Calculated properties

DFT (PBEsol) gives Zr3S3SeTe2 in Cm (remark: doubtful: the gap is so narrow that the bands may be crossed or inverted) a computed band gap of 0.1 eV.
HISS predicts that Co3GeIrSi3 in R3 has a computed band gap of 0.0 eV.
vdW-DF3-opt1 predicts that AgPd2W in P4/mmm has a computed band gap of 0.0 eV.
WC gives Ag2InBS4 in I-4 a computed band gap of 0.9 eV.
sX-LDA gives CdPb3S3Se in R3m (on the lattice of CdHg3S3Se) (remark: doubtful: a control may not isolate what it is meant to, or may not be quite as described) a computed band gap of 0.4 eV.
DFT-LDA gives Al3Si in Pm-3m (fixed Al3Ge cell) a computed band gap of 0.0 eV.
DFT-LDA gives GaNi2Zr2 in Cmmm a computed band gap of 0.0 eV.
HSE06 hybrid DFT predicts that Br2CdGeO2Sn in Cm has a computed band gap of 3.0 eV.
In experiments on unstrained ZrS3 (ZrSe3 type, P21/m), the optical gap is 2.08 eV (single crystal, indirect exciton gap, E perpendicular to b, optical absorption). revM11 predicts that zirconium trisulfide in P21/m (uniaxially strained by +1% along [100]) has a computed band gap of 7.0 eV.
DFT (PBEsol) gives SnW in I4/mmm a computed band gap of 0.0 eV.
Experiment gives SiO2 (phase not stated) a band gap of 9.1 eV (298 K). BLYP gives beta-cristobalite SiO2 in I-42d a computed band gap of 6.8 eV.
optB86b-vdW+U predicts that Cd2Hg3Te5 in I-4m2 has a computed band gap of 0.0 eV.